Zr3Mn3Co3Si2Ge in Imm2 by r²SCAN-L (remark: doubtful: it includes the strain energy of another functional's geometry) -> ΔE_mix vs. F-43m ZrMnCoGe and F-43m ZrMnCoSi 0.361 meV/atom